Simulation summary

| Crystal | Case | Functional | Remark | Thermochemical threshold at 0 K [eV] |
|---|---|---|---|---|
| the gas-phase ion-pair formation e⁻ + c-C3H6 → C3H5⁺ (SMILES [CH]1CC1) (rearranged) + H⁻ + e⁻ | parent molecule: cyclopropane | CCSD(T)//ωB97X-D3(BJ) | not checked against measurements | 10.70 |
| gas-phase dissociative electron attachment e⁻ + GaMe2(dmp) → GaMe(dmp)⁻ + CH3 | dmp: 3-dimethylaminopropyl | ωB97M-V//ωB97X-D3(BJ) | not checked against measurements | 2.85 |
| the gas-phase ion-pair formation e⁻ + VMe2 → VMe⁺ + CH3⁻ + e⁻ | - | CCSD(T)//ωB97X-D3(BJ) | not checked against measurements; a structure keeps a stray imaginary mode | 9.23 |
| gas-phase dissociative electron attachment e⁻ + GaMe2(SMe) → GaMe(SMe) + CH3⁻ | - | ωB97M-V//ωB97X-D3(BJ) | not checked against measurements | 3.14 |
| HfCl3(C2H4) + Cl⁻ channel of DEA to gaseous HfCl4(C2H4) | - | r2SCAN-D4//ωB97X-D3(BJ) | not checked against measurements | 0.45 |
| dissociative electron ionisation of an isolated ZrOCl2 molecule giving neutral ZrOCl, Cl⁺ and 2 outgoing electrons | - | PBE0-D3(BJ)//ωB97X-D3(BJ) | not checked against measurements | 17.97 |
| gas-phase dissociative attachment (e + Sb(SH) → SH + Sb⁻) | - | B2GP-PLYP-D3(BJ)//ωB97X-D3(BJ) | not checked against measurements | 1.37 |
| gas-phase NH3⁺ formation via e⁻ + ScCl3(NH3) → ScCl3 + NH3⁺ + 2e⁻ | - | PBE0-D3(BJ)//ωB97X-D3(BJ) | not checked against measurements | 11.57 |